{"formula": "Tb3Be2Ge4(001) surface", "sg": "C2/m", "xc": "the study of adsorption in the RPA (on RPBE's orbitals and structures)", "RPA energy of atop CO relative to its most stable non-atop site [eV]": -0.10}
{"formula": "ZrNbC2(10-14) surface", "sg": "R-3m", "case": "sites: 2", "xc": "the study of adsorption in the RPA (on RPBE's orbitals and structures)", "RPA energy of atop CO relative to its most stable non-atop site [eV]": 0.01}
{"formula": "Sm2Ir2Ga(112) surface", "sg": "Immm", "xc": "the study of adsorption in the RPA (on RPBE's orbitals and structures)", "RPA energy of atop CO relative to its most stable non-atop site [eV]": 0.20}
{"formula": "Lu2Ni2Pb(010) surface", "sg": "Cmmm", "xc": "the study of adsorption in the RPA (on RPBE's orbitals and structures)", "RPA energy of atop CO relative to its most stable non-atop site [eV]": 0.06}
{"formula": "Ni3Ti-type TiPd3(0001) surface", "xc": "the study of adsorption in the RPA (on RPBE's orbitals and structures)", "RPA energy of atop CO relative to its most stable non-atop site [eV]": 0.30}
{"formula": "Sr2PtGa", "sg": "R3m", "case": "(0001) surface", "xc": "the study of adsorption in the RPA (on RPBE's orbitals and structures)", "RPA energy of atop CO relative to its most stable non-atop site [eV]": 0.20}
{"formula": "SrAu2Ge2(112) surface", "sg": "I4/mmm", "xc": "the study of adsorption in the RPA (on RPBE's orbitals and structures)", "RPA energy of atop CO relative to its most stable non-atop site [eV]": -0.43}
{"formula": "Er2NiCu", "sg": "Amm2", "case": "(001) surface", "xc": "the study of adsorption in the RPA (on RPBE's orbitals and structures)", "RPA energy of atop CO relative to its most stable non-atop site [eV]": 0.41}
{"formula": "CeMgRu", "sg": "C2/m", "case": "(310) surface", "xc": "the study of adsorption in the RPA (on RPBE's orbitals and structures)", "RPA energy of atop CO relative to its most stable non-atop site [eV]": 0.25}
{"formula": "BaNiGe(001) surface", "sg": "Pnma", "xc": "the study of adsorption in the RPA (on RPBE's orbitals and structures)", "RPA energy of atop CO relative to its most stable non-atop site [eV]": -0.09}
{"formula": "L12 ZrPt3(111) surface", "sg": "Pm-3m", "xc": "the study of adsorption in the RPA (on RPBE's orbitals and structures)", "RPA energy of atop CO relative to its most stable non-atop site [eV]": -0.04, "E(top) − E(best other site) for H in the RPA [eV]": 0.23}